Bi₄Ge₃O₁₂(100)/Zn₃Mo₂O₉(001) interface / r²SCAN+rVV10 with HSE06 band edges / valence band offset Ev(Bi₄Ge₃O₁₂) − Ev(Zn₃Mo₂O₉): 0.04 eV
P63/mmc LiO(10-10) on F-43m AlAs(110) / r²SCAN+rVV10 with HSE06 band edges / valence band offset Ev(LiO) − Ev(AlAs): 0.39 eV / conduction band offset Ec(LiO) − Ec(AlAs): 2.77 eV
InN(101̄0)/AlN(101̄0) interface / r²SCAN+rVV10 with dielectric-dependent hybrid r²SCAN band edges (remark: this method missed its lab check) / valence band offset Ev(InN) − Ev(AlN): 1.67 eV / conduction band offset Ec(InN) − Ec(AlN): -4.25 eV [experiment: the interface of InN with AlN: valence band offset = 1.32 eV (in size, heterojunction listed as AlN/InN; depends on growth order, in-situ XPS), conduction band offset = 4 eV (in size, (0001) face, InN on AlN(0001), photoemission)]
Ca₂AsI(101̄4)/HgCdTe₂(100) [zincblende (110)] interface / r²SCAN+rVV10 with HSE06 band edges / valence band offset Ev(Ca₂AsI) − Ev(HgCdTe₂): 0.02 eV / conduction band offset Ec(Ca₂AsI) − Ec(HgCdTe₂): 1.69 eV